[DFT (PBEsol)] rhombohedral SrCaZrPbO6 in R3, uniaxial strain ε = -0.8% along [1-100]: εs = 21.5